Calculated properties

Compound	System	Theory	Remark	Stable charge q for EV ≤ EF ≤ EC of Si [e]
O interstitial near the SiO2–Si(110) interface	1.2 Å into the Si from interface 2, bonded to 2 Si at charge 0, bonded to 2 Si at charge -2	HISS	one site in one model; shallow levels aren't counted	0.00